Simulation summary

amorphous InGaZnO4 (cooled at 270 K/ps), Zn atom (neighbours O at 1.87, 1.98, 2.04 and 2.31 Å; nearest metal Zn at 2.77 Å; 2.53 Å from the defect) at interstitial H (charge +1; as a hydroxyl; nearest metals Ga at 2.3 Å, Zn at 2.5 Å, Zn at 2.6 Å, Ga at 2.6 Å and Zn at 2.8 Å) by r2SCAN ΔSCF (remark: not checked against measurements; a learned potential made the glass; includes a lasting rearrangement of the glass; without the cell's charged background, about 0.2 eV higher per unit of positive charge) => core-level Zn 2p binding-energy shift (relative to its element's mean in the defect-free film) 0.51 eV